Y2In2SeS5 (Cm) was studied in r2SCAN+D3(BJ), where its ΔH_f equals -1.58 eV per atom.